{"formula": "CoPdMnNi", "sg": "R-3m", "case": "2 + 2 superlattice", "xc": "DFT (PBEsol)", "ΔEf [eV atom⁻¹]": 0.1}
{"formula": "A15 Ta3Au", "xc": "HSE06 hybrid DFT", "ΔEf [eV atom⁻¹]": 0.0}
{"formula": "Ti3Zn", "sg": "Pm-3m", "xc": "DFT-LDA", "remark": "doubtful: it includes the strain energy of another functional's geometry", "ΔEf [eV atom⁻¹]": -0.1}
{"formula": "Cu2ScAlO4", "sg": "R-3m", "case": "1 + 1 superlattice", "xc": "DFT (PBEsol)", "ΔEf [eV atom⁻¹]": -2.2}
{"formula": "K4Ge4As2SbP", "sg": "Cm", "xc": "r2SCAN meta-GGA", "ΔEf [eV atom⁻¹]": -0.4}
{"formula": "Ca2La2Zn2Al", "sg": "R-3m", "case": "2 + 2 superlattice", "xc": "PET-OMat-S (machine-learned potential)", "ΔEf [eV atom⁻¹]": -0.2}
{"formula": "YTaS4", "sg": "P2/m", "xc": "r2SCAN+D3(BJ)", "ΔEf [eV atom⁻¹]": -1.6}
{"formula": "BaLi2O2", "sg": "I41/amd", "xc": "PBEsol+D3", "remark": "doubtful: it includes the strain energy of another functional's geometry", "ΔEf [eV atom⁻¹]": -2.0}